| compound | space group | system | functional | result |
|---|---|---|---|---|
| BeCd3Se4 | I-42m, #121 | - | PET-OMAD-S (machine-learned potential) | incompressibility 57 GPa |
| K2BaPtO4 | I-4m2 | - | r2SCAN | minimum optical phonon frequency ω_min at the Γ point (imaginary modes negative) 77.51 cm^-1 |
| Hf3S2SeTe3 | R3, #146 | - | rVV10 | incompressibility 32 GPa |
| AgAlO2 | Pna21 | +3% uniaxial strain along [001] | GW (G0W0@PBEsol) | calculated minimum direct band gap 2.412 eV |